Within DFT (PBEsol), zinc blende Ga0.75Sc0.25N with O on 6.25% of the anion sites and compensating vacancies on 2.08% of the cation sites (stress-free, one quasi-random Ga35Sc12N45O3 cell) (remark: not checked against measurements) is found to have an energy relative to the wurtzite phase of 45.4 meV per formula unit. Within r2SCAN meta-GGA, a Zn atom (bonded to 4 O; 3.72 Å from the defect) at interstitial H (charge -1; as a hydroxyl; nearest metals Zn at 2.4 Å, Zn at 2.5 Å, Zn at 2.6 Å, Ga at 2.6 Å and Zn at 3.0 Å) in a-In–Ga–Zn–O with cation ratio In:Ga:Zn = 1:3:6 (remark: such values missed their lab check; a learned potential made the glass; metals trap two of the electrons, and in HSE06 such forms are almost never as stable as charge +1; includes a lasting rearrangement of the glass) is found to have a quadrupole coupling C_Q of ⁶⁷Zn of 23.0 MHz and a field-gradient asymmetry η of 0.19. Within r2SCAN meta-GGA, (Ca, Si)-codoped w-Al₀.₆₇Sc₀.₃₃N with Ca on 4.17% and Si on 4.17% of cation sites (stress-free, one quasi-random Al28Sc16Si2Ca2N48 cell) (remark: not checked against measurements) is found to have a lattice constant a of 3.281 Å and a lattice constant c of 5.050 Å. The reaction B-N + H2O → B-OH + H-N of one molecule with one B-N bond in SiBCN (amorphous, 8 at% H, model formula Si₂₈B₂₄N₅₄C₈H₁₀) (at one 1.44 Å bond picked for a low product, with the attacked B bonded to 2 N and 1 C, and the leaving N to 1 H and 2 B at angles of 104° and 114° to the bond) was studied in r2SCAN+rVV10 (remark: this method missed its lab check on reaction energies; the glass is a bond-switching model; this glass's gap and easiest reactions may be those of defects), where its reaction energy (from the free gas and the empty glass, negative if favourable) equals -2.35 eV. Tricarbonyl(trimethylenemethane)ruthenium adsorbed on a full inhibitor layer of 3-hexyne (bound by hexyne → C6H9* + ½ H2; 2.8 per nm²), less one molecule per cell, on bare TiN(100) (1.78 nm² cell) was studied in transition-state theory on rev-vdW-DF2//r2SCAN+rVV10 (remark: not checked against measurements; its electronic state is in doubt; with estimated vibrations), where its Arrhenius activation energy of molecular desorption (250 °C) equals 0.69 eV, its log10 of the rate constant of molecular desorption in s⁻¹ (150 °C) equals 11.4 and its log10 of the rate constant of molecular desorption in s⁻¹ (250 °C) equals 13.0. Within DD-RSH-CAM, Cr substituting for Ga (Cr_Ga) in β-gallium oxide (on the 4i site with 6 O neighbours at a mean 2.00 Å) is found to have a distance from the Cr atom to its nearest neighbour, O (charge 0) of 1.96 Å and a displacement of the Cr atom from the lattice site (charge 0) of 0.05 Å. CF2 adsorbed on 4H-SiC(0001), with one H on each top Si atom (coverage 1.02 per nm², intact) was studied in r2SCAN+rVV10 (remark: at best metastable, as a reacted form is lower in r2SCAN+rVV10), where its shortest nonbonded distance from adsorbate C to surface H equals 2.89 Å and its largest change in C-F bond length on adsorption equals 0.001 Å. Within scalar-relativistic LDA, a pair of neutral Fe and Br atoms in vacuum (lowest electronic state found, relative to the separate atoms) (remark: not checked against measurements) is found to have an interaction energy (0.25 Å apart) of 9408.0 eV, an interaction energy (0.3 Å apart) of 6182.0 eV, an interaction energy (0.35 Å apart) of 4174.1 eV, an interaction energy (0.4 Å apart) of 2833.3 eV, an interaction energy (0.45 Å apart) of 1994.3 eV and an interaction energy (0.5 Å apart) of 1452.8 eV. The band of the symmetric Si-O stretch of O bonded to C and Si (mixed with the motion of the slab's own bonds; the lower in wavenumber of 2 such; one mode per cell) at the reacting site after the step O-H* + SiPh(OMe)3 → O-SiPh(OMe)2* + MeOH on OH-terminated α-cristobalite SiO₂(101) with 4.9 single Si-OH groups per nm² (1.6 nm² cell) was studied in DFT (PBEsol) (remark: the product may have lower forms), where its mean length of the stretching bonds equals 1.652 Å. HfSi (Pnma) (0.2 at.% excess Si) was studied in r2SCAN + transition-state theory with r2SCAN vibrations (remark: this method missed its lab check on diffusion in compounds; a lower path may exist), where its Arrhenius activation energy at 300 °C of the net-transport (not tracer) diffusivity of Hf (along a) equals 4.19 eV, its log10 of the net-transport (not tracer) diffusivity of Hf in cm²/s at 100 °C (along a) equals -60.7, its log10 of the net-transport (not tracer) diffusivity of Hf in cm²/s at 300 °C (along a) equals -41.0, its log10 of the net-transport (not tracer) diffusivity of Hf in cm²/s at 400 °C (along a) equals -35.5, its prefactor of the net-transport (not tracer) diffusivity of Hf (along a) equals 8e-05 cm²/s and its activation volume of the net-transport (not tracer) diffusivity of Hf (along a) equals 1.29 atomic volumes. the gas-phase dissociative ionization e⁻ + BaCl2 → BaCl⁺ + Cl + 2 e⁻ was studied in r2SCAN-D4//ωB97X-D3(BJ) (remark: not checked against measurements), where its thermochemical threshold energy at 0 K equals 9.94 eV. Within r2SCAN meta-GGA, interstitial Mg in amorphous Si₂N₂O (charge +1, mean over cells' lowest sites) (remark: this method missed its lab check; a learned potential made the glass; the guest binds to a flaw of the glass in some cells; charge or spin leaves the guest in some cells) is found to have a distance from Mg to its nearest atom of 1.91 Å. The reaction O-H* + MoOF4 → O-MoOF3* + HF on amorphous Ta2O5 with 4.7 OH per nm² (1.27 nm² cell) was studied in HSE06-D3(BJ)//r2SCAN+rVV10 (remark: r2SCAN+rVV10 missed its lab check on barriers; a lower path may exist; a proton moves first, over the path's highest saddle; includes a surface proton's move; one patch of a glass that a learned potential made; the slab has a lower form), where its activation barrier (from the adsorbed state) equals 0.46 eV. Cr substituting for Ge (Cr_Ge) in α-germanium telluride was studied in HSE06 hybrid DFT (remark: this method missed its lab check), where its highest stable charge equals 0.00 e and its lowest stable charge equals -1 e. a substrate-free Hf₀.₅Zr₀.₅O₂ film with a thickness of 6 cation layers, cut parallel to the (101) plane of the polar Pca21 crystal (polar axis c, Hf and Zr in alternate planes, with 3 H2O taken up on each face and 1 × (H⁺ taken off on the positive face and H⁺ added on the negative face) per 37 Å² cell) was studied in r2SCAN+rVV10 (remark: not checked against measurements; sensitive to the arrangement of H; the k-mesh can miss a band edge), where its electron affinity (from the bulk band edge, polarization's positive face) equals 2.30 eV and its electron affinity (from the bulk band edge, polarization's negative face) equals 1.04 eV. Interstitial C (Cᵢ) in β-silicon nitride (charge +1, spin 1/2, about C1 symmetry, nucleus: Si with 4 N at 1.70 to 1.73 Å, 2.54 Å from the atom with the most spin) was studied in HSE06 hybrid DFT, where its net spin on the atom (in its Voronoi cell) equals 0.023 electrons, its net s spin on the atom (in its PAW sphere) equals 0.009 electrons, its net p spin on the atom (in its PAW sphere) equals 0.014 electrons and its net d spin on the atom (in its PAW sphere) equals 0.004 electrons. Within r2SCAN meta-GGA, HfO2 (P21/c) (baddeleyite structure, axes a < b < c, β = 100°, in shear on (110) along [00-1], other stresses relaxed) (remark: not checked against measurements) is found to have an engineering shear strain at the peak stress of 11.3 %. Within rev-vdW-DF2, I in place of one Al atom 4.9 Å below the Al/Sc-terminated Al3Sc(111) surface is found to have a height of I above the clean surface's top atoms of -4.83 Å, a displacement of I from the lattice site of 0.10 Å, a distance from I to the nearest Sc of 2.87 Å, a distance from I to the nearest Al of 3.05 Å, a Bader charge of I of -1.01 e and a largest displacement of a host atom of 0.31 Å. Within PBEsol + Boltzmann transport, LuNi₂Si₂ (I4/mmm) (remark: the same calculation in r2SCAN missed its lab check) is found to have a phonon-limited resistivity at 373 K (along a) of 25.3 μΩ cm, a phonon-limited resistivity at 373 K (along c) of 14.2 μΩ cm and a phonon-limited resistivity at 373 K (averaged over directions) of 20.1 μΩ cm. An O vacancy (charge +1; the missing O was bonded to 2 Ga and 1 Zn; nearest metals Ga at 1.5 Å, Ga at 2.0 Å, Zn at 2.1 Å, Ga at 3.3 Å and Ga at 3.4 Å) in Ga-Zn-O in the amorphous phase (Ga:Zn at. ratio 1:1) was studied in r2SCAN meta-GGA (remark: not checked against measurements; a learned potential made the glass; this form is never the stable one in HSE06), where its standard deviation of the whole ESR pattern from In, Ga and H hyperfine splittings equals 55.1 mT, its standard deviation of the whole ESR pattern from In, Ga and H hyperfine splittings (without the nucleus that adds most) equals 2.3 mT and its participation ratio of the spin (as a share of a cell of about 160 atoms) equals 0.045. The reaction AsH2C(CH3)3(g) → AsHC(CH3)3* + H* (dissociative adsorption) at the two atoms of one dimer (bare Si and bare Si) on clean Si(001)-2×1 (2.36 nm² cell) was studied in rev-vdW-DF2//r2SCAN+rVV10 (remark: not checked against measurements), where its adsorption energy before reaction (negative if bound) equals -1.30 eV and its reaction energy (from the separated reactants to the product) equals -2.38 eV. a MoSSe monolayer stacked on a MoSe₂ monolayer in the AbA BaB configuration with its S-Mo-Se planes running upward (sites lettered from the bottom, anions in capitals, strained to a common lattice) was studied in optB86b-vdW (remark: not checked against measurements; sensitive to the choice of valence shells), where its interlayer spacing between the facing atomic planes equals 3.105 Å. Within harmonic transition-state theory on optB88-vdW//rev-vdW-DF2, the Rh(CH₂CHCH₂)₂* + O* → Rh(CH₂CHCH₂)* + CH₂CHCH₂O* step on the (111) surface of Rh (remark: the same calculation in rev-vdW-DF2 missed its lab check on barriers; only an estimate, as no saddle converged) is found to have a log10 of the forward rate constant in s⁻¹ (200 °C, per site at unit coverages) of -2.1, a log10 of the forward rate constant in s⁻¹ (300 °C, per site at unit coverages) of 0.5, a log10 of the forward rate constant in s⁻¹ (400 °C, per site at unit coverages) of 2.4 and a log10 of the backward rate constant in s⁻¹ (300 °C, per site at unit coverages) of 5.6. HCO adsorbed on Mo(110) precovered with 5.3 Br per nm² (1.12 nm² cell) was studied in rev-vdW-DF2 (remark: the layer rearranges into a higher form than its reference, and a lower one may exist), where its shortest bond from adsorbate C to surface Mo equals 2.17 Å, its shortest bond from adsorbate O to surface Mo equals 2.11 Å, its C-H bond length within the adsorbate equals 1.10 Å and its C-O bond length within the adsorbate equals 1.41 Å. O interstitial near the amorphous HfO₂/amorphous InGaZnO₄ interface (3.9 Å into the amorphous HfO2 from interface 1, bonded to 3 Hf + 1 O at charge +2, bonded to 3 Hf at charge -2, Fermi level at the VBM of amorphous InGaZnO4, against O2 molecules) was studied in r2SCAN meta-GGA (remark: one site in one model; not checked against measurements), where its formation energy (charge +1) equals -0.66 eV. an Ir self-adatom on Ir(111) with 25 at.% W in the outermost layer was studied in RPBE (remark: the same calculation in r2SCAN+rVV10 missed its lab check on metal adatoms; the added element's arrangement is assumed), where its adsorption energy from the free atom (negative if bound) equals -5.533 eV. Within HSE06 hybrid DFT, interstitial Mo inside the layer in free-standing monolayer MoSSe (Janus 2H) (remark: the same atoms are lower as another defect; such values missed their lab check) is found to have a transition level above valence band (+2/+1) of -0.47 eV, a transition level below conduction band (+2/+1) of 2.57 eV, a transition level relative to the vacuum level (+2/+1) of -6.53 eV, a transition level above valence band (+1/0) of 0.34 eV, a transition level below conduction band (+1/0) of 1.77 eV and a transition level relative to the vacuum level (+1/0) of -5.73 eV. A surface W atom (bonded to H and 10 W; level with the adsorbate-free surface's top heavy atom; one of 2 alike) beside reacted Ti(NMe2)4 (split into C8H23N4Ti (on W) and H (on W)) on pristine W(110) (coverage 0.88 per nm²) was studied in r2SCAN on r2SCAN+rVV10 geometries (remark: other products may be lower), where its Bader charge of W (ground state) equals 0.07 e and its Bader charge of W (with the core hole, counting its charge) equals -0.52 e. Within ωB97M-V/C-PCM//B3LYP-D4, the oxidation of the Ge–Si bond in Ge(OSiH₃)(SiH₃)₂-SiH₃ (a cluster model of native-oxide-covered SiGe) by aqueous H₂O₂ (3 further explicit waters, etchant at 1 mol/L, multistep oxidation) (remark: this method missed its lab check; in ωB97M-V/SMD it lies below a neighboring minimum, so is no barrier from that side) is found to have a Gibbs energy of the first transition state relative to the separated reactants (Si-O forms and H transfer, 25 °C) of 67.9 kJ/mol. A missing O atom neighboring Li substituting for Zn (v_O–Li_Zn) in InGaZnO₄ (IGZO) (P2/m) (with its cations ordered, on the O site with 3 In + 1 Zn neighbours at a mean 2.12 Å, net spin 1 μB at charge 0 and 0 μB at charge -1) was studied in HISS (remark: one charge is never the lowest (negative U); such values missed their lab check), where its emission width at 0 K (hole capture at charge -1) equals 0.47 eV. An O atom (bonded to 2 Ga and 1 Zn; 3.67 Å from the defect) at interstitial H (charge +1; as a hydroxyl; nearest metals Zn at 2.4 Å, Zn at 2.5 Å, Ga at 2.6 Å, In at 2.7 Å and In at 2.8 Å) in amorphous In-Ga-Zn oxide (In:Ga:Zn = 4:2:3) was studied in HSE06 on r2SCAN geometries (remark: such values missed their lab check; a learned potential made the glass), where its quadrupole coupling C_Q of ¹⁷O equals 3.52 MHz. Within r2SCAN+rVV10, polar orthorhombic (Pca21) Hf0.5Zr0.5O2 with Si on 6.25% of the cation sites and uncompensated vacancies on 1.56% of the O sites (stress-free, one quasi-random Hf15Zr15Si2O63 cell) is found to have a mean Bader charge of Si of 2.68 e, a mean Bader charge of Hf of 2.73 e, a mean Bader charge of Zr of 2.67 e and a mean Bader charge of O of -1.37 e.